First-principles data

* tetragonal intermetallic MgYSc4 in P4/mmm: r²SCAN N(E) within ~0.2 eV of EF 1.545 states/eV per atom
* molybdenum phosphide (MoP), film with its surfaces parallel to the (110) planes, roughly 8 Å in thickness, outermost P sites occupied by N: HSE12 computed energy gap 0.00 eV
* KNa2Sb in Fm-3m, (110) surface, 5.4 Å film: PBEsol surface energy 0.30 J m-2
* orthorhombic V5B2Ge in Fmmm, Ga_{Ge}, 1 out of 4: r²SCAN energy of substitution 0.96 eV